DFT results

| crystal | space group | method | Im(ñ) of the film at 365 nm | n (film, λ = 365 nm) |
|---|---|---|---|---|
| Ta5W8Cu | P4/mmm | r2SCAN, with independent particles | 2.88 | 3.09 |